Calculations on a nearest-neighbor Zn(Ga)–Zn(Ga) pair in cubic GaSb with HSE06 yield an E_bind (energy cost of separating the pair) for Fermi energy at the valence band edge of -0.23 eV, an E_bind (energy cost of separating the pair) for Fermi energy at mid-gap of -0.23 eV, an E_bind (energy cost of separating the pair) for Fermi energy at the conduction band edge of -0.23 eV and an E_bind (energy cost of separating the pair) for neutral defects of -0.23 eV.